DFT results

| crystal | space group | functional | result |
|---|---|---|---|
| MgCdZn2Se2S2 | Cm | PBE0 | computed E_gap 3.45 eV |
| WMoSSe3 | Cm | HSE06@PBE | computed E_g (direct) 1.830 eV |